Simulation summary

Crystal	System	Method	Remark	Result
perovskite SrTiO3 with 1 Hf for Ti in 4 formula units	(111) film at -2% biaxial strain, space group P1, pseudocubic axes a ≤ b ≤ c, single domain at 0 K and fixed strain	GGA-PBEsol	the same calculation in r2SCAN+rVV10 missed its lab check; for one orientation of the dopants; seems to include a switch that may be irreversible; the cell is polar, so this may be a frozen ferroelectric's response; omits the quantum motion that keeps real SrTiO3 non-polar	cross-plane relative permittivity ε_r from the D–E chord between ±1 MV/cm 153; P_ind normal to the film (E = 1 MV/cm, stiffer sense) 9.79 μC/cm²; stored energy density U (E = 1 MV/cm, out of plane, stiffer polarity) 3.69 J/cm³
(Mg, Nb) co-doped SrTiO3 perovskite (1 Mg and 2 Nb on Ti sites per 8 f.u.)	minimum-energy configuration among those sampled, fully optimized, P1 symmetry, a ≤ b ≤ c in pseudocubic notation, monodomain, clamped-cell response at 0 K	r²SCAN+rVV10 with PBEsol's Born charges and ε∞	this method missed its lab check; the cell is polar, so this may be a frozen ferroelectric's response; its symmetry isn't settled; omits the quantum motion that keeps real SrTiO3 non-polar	relative permittivity ε_r in the a direction from the D–E chord between ±1 MV/cm 171; a-axis polarisation induced by a field of 1 MV/cm in the less polarisable sense 13.17 μC/cm²; volumetric energy density on charging to 1 MV cm⁻¹ in the dielectrically stiffer sense along a 4.31 J/cm³; dielectric polarisation induced along a by a 1 MV cm⁻¹ field in the higher-permittivity sense 16.94 μC/cm²; ESD at 1 MV/cm along a (softer bias polarity) 4.24 J/cm³
rutile TiO2 with 2 Sc for Ti and 1 O vacancy in 8 formula units	lowest arrangement found, (110) film clamped to the lattice of RuO2, space group Imm2, the ideal rutile cell's axes a ≤ b, single domain at 0 K and fixed strain	r²SCAN+rVV10 with PBEsol's Born charges and ε∞	this method missed its lab check; for one orientation of the dopants; undoped rutile TiO2 comes out much too soft	cross-plane relative permittivity ε_r from the D–E chord between ±1 MV/cm 17.8; P_ind normal to the film (E = 1 MV/cm, stiffer sense) 1.48 μC/cm²; stored energy density U (E = 1 MV/cm, out of plane, stiffer polarity) 0.73 J/cm³
a (001) superlattice of rutile TiO2 and GeO2	2 and 1 cation planes in turn, stress-free, space group P21/c, the ideal rutile cell's axes a ≤ b, single domain at 0 K and fixed strain	r²SCAN+rVV10 with PBEsol's Born charges and ε∞	this method missed its lab check; undoped rutile TiO2 comes out much too soft	out-of-plane dielectric constant between fields of ±1 MV/cm 54.3; induced polarization P_ind (1 MV/cm, E ⊥ layers) 4.72 μC/cm²; stored energy density ∫E dP from 0 to 1 MV/cm normal to the layers 2.36 J/cm³